Calculations on orthorhombic MnTi₂O₅ in Cmcm, no. 63 with HSE06, on the structure from r²SCAN+U, of the electrons alone, at long wavelengths yield a refractive index in HSE06 of 2.193 and a birefringence in HSE06 of 0.114.

With HSE06+D3, we obtain for tetragonal (As₂)(As₄S₄) in P4̄m2, no. 115 a formation energy of 0.2 eV per atom.

With DFT (r2SCAN), we obtain for orthorhombic Gd₂AlSbO₇ in Imma, no. 74 a bulk modulus of 193 GPa.

Calculations on hexagonal KF in P6₃/mmc, no. 194 with DFT (r2SCAN) yield a density of 2.57 g/cm³, an energy above competing phases of 37 meV/atom and a cohesive energy of 3.76 eV/atom. In the lab, KF (Fm-3m) shows a cohesive energy of 175.8 kcal/mol. In the lab, KF (cubic, Fm-3m) shows a density of 2.48 g/cm³ (298 K).

With DFT (r2SCAN), we obtain for K4Tl4Al6Si6O24ClF in P23 a shear modulus of 30 GPa and a Young's modulus of 79 GPa.

With r²SCAN+rVV10, we obtain for Pb3SnGe4Te8 in R3m a lowest optical vibration of 34 cm⁻¹ and a highest vibration at Γ, with the longitudinal shift of 156 cm⁻¹.

With DFT (r2SCAN), we obtain for rhombohedral LuYN₂ in R3̄m, no. 166 a bulk modulus of 177 GPa.

Calculations on TlCuHfSe3 in Cmcm (temperature: 600, carriers: electrons, doping: 19) with strained cells' stresses (r²SCAN+rVV10) yield a longitudinal modulus, as AMSET was given it of 83 GPa.

Calculations on cubic RbMgBO₃ in P2₁3, no. 198 with DFT (r2SCAN) yield a density of 3.36 g/cm³, an energy above competing phases of -1 meV/atom and a cohesive energy of 5.48 eV/atom.

Calculations on orthorhombic Ho₂PdGe₆ in Amm2, no. 38 with DFT (r2SCAN) yield a width of the hyperbolic range of photon energy of 0.00 eV, a chroma C* of 3, a lightness L* of 81, a redness a* of 0.00, a yellowness b* of 3 and a least plasma energy over polarisations of 2.48 eV.

Calculations on LuGa(BO3)2 in R-3 with r²SCANh yield a static dielectric constant of 11.

Calculations on orthorhombic CoNiSiP in Pmc2₁, no. 26 (spin-orbit: if heavy) with linear response in r²SCAN yield an electron-phonon coupling λ of 0.27.

Calculations on Ca8Mg2NiPt in Imm2 with DFT (r2SCAN) yield a density of 2.79 g/cm³, an energy above competing phases of 23 meV/atom, a cohesive energy of 2.78 eV/atom and a states at Fermi level of 0.73 per eV per atom.

Calculations on monoclinic Li₁₂B₂P₃O₄(PO₄)₃ in P2₁, no. 4 with r²SCAN+rVV10 yield a formation energy of -2.3 eV per atom.

With DFT (r2SCAN), we obtain for tetragonal LiZn₂InS₄ in I4̄2m, no. 121 (carriers: holes, per-atom: 0.1) a superconducting temperature with 0.1 holes per atom in r2SCAN of 0.0 K, a superconducting temperature by anisotropic theory with 0.1 holes per atom in r2SCAN of 0.0 K, an electron-phonon coupling λ with 0.1 holes per atom in r2SCAN of 0.26 and a logarithmic mean energy of the phonons that couple with 0.1 holes per atom in r2SCAN of 13.3 meV.

Calculations on trigonal ThFe₂P₂ in P3₂21, no. 154 with DFT (r2SCAN) yield a volume of 16 Å³ per atom.